Computed values

crystal & case & theory & result \\
\hline
reactant-side complex (gas-phase ligand exchange, InCl$_{3}$ + BBr$_{3}$ → InBrCl$_{2}$ + BBr$_{2}$Cl) & singlet & ωB97X-D3(BJ) & B–Cl separation for the bond created by the reaction 4.28 Å; Mayer bond order of the B–Cl bond formed in the reaction 0.00 \\
reactant-side complex (gas-phase ligand exchange, WH$_{2}$Cl$_{4}$ + BH$_{3}$ → WH$_{3}$Cl$_{3}$ + BH$_{2}$Cl) & singlet & ωB97X-D3(BJ) & B–Cl separation for the bond created by the reaction 3.02 Å; Mayer bond order of the B–Cl bond formed in the reaction 0.00 \\
reaction intermediate (CrO$_{2}$Cl$_{2}$ + BCl$_{3}$ → CrO(BCl$_{2}$O)Cl$_{3}$, addition, gas phase) & singlet, with both the old and the new bonds & ωB97X-D3(BJ) & r(B–Cl) of the scissile bond 2.05 Å; B–Cl Mayer BO (bond cleaved in the reaction) 0.62; Cr–Cl separation for the bond created by the reaction 2.36 Å; Mayer bond order of the Cr–Cl bond formed in the reaction 0.82; B–O separation for the bond created by the reaction 1.46 Å; Mayer bond order of the B–O bond formed in the reaction 0.89 \\
gaseous BCl2(hmds)⁺ & doublet, cation of: (bis(trimethylsilyl)amino)dichloroborane & ωB97X-D3(BJ) & B–Cl distance (center to ligand) 1.725 Å; B–N distance 1.460 Å; θ(Cl–B–Cl) 124 degrees; angle Cl-B-N 118 degrees \\